Calculated properties

rev-vdW-DF2 predicts that a two-dimensional crystal of SnGeSe2 [Pmc2_1, #26] (1L) (remark: doubtful) has an electron affinity of 3.45 eV.
r2SCAN+D3(BJ) predicts that a (001)-oriented α-cristobalite-like CO2 surface (film thickness 16.9 Å) has an electron affinity of 3.12 eV.
GGA-PBE gives a (11-20)-oriented In2PSb surface [R3m, #160] (film thickness 4.4 Å) an electron affinity of 3.64 eV.
GGA-PBEsol predicts that a (001)-oriented trirutile-type Li2TiF6 surface (film thickness 13.4 Å) has an electron affinity of 3.62 eV.
HSE predicts that P_S (3-fold site) in a sheet of Bi2S3 (with 4.76% phosphorus) has an electron affinity of 6.40 eV.
Measurements on Na3Sb (P63/mmc) find an electron affinity of 2.1 eV. SCAN predicts that the (0001) surface of hexagonal Na3Sb [P63/mmc] (14.3 Å film) has an electron affinity of 1.94 eV.
r²SCAN gives a (11-20)-oriented InGaAlAs3 surface [P3m1, #156] (film thickness 8.3 Å) an electron affinity of 3.90 eV.
Experimentally, BN (cubic, F-43m) has an electron affinity of -0.3 eV. HSE06@PBE predicts that a sheet of BN [P-6m2] (4 layers) (remark: doubtful) has an electron affinity of 1.04 eV.